First-principles data

amorphous Ga-Zn mixed oxide with a molar Ga-to-Zn ratio of 5:1, O atom (bonded to 2 Ga and 1 Zn; 1.81 Å from the defect) at interstitial H (charge -1; as a hydroxyl; nearest metals Ga at 2.3 Å, Zn at 2.4 Å, Ga at 2.6 Å, Ga at 3.1 Å and Zn at 3.2 Å)
functional: r2SCAN
remark: such values missed their lab check; a learned potential made the glass; metals trap two of the electrons
¹⁷O quadrupole coupling C_Q (eQV_zz/h): 3.89 MHz
EFG tensor asymmetry: 0.59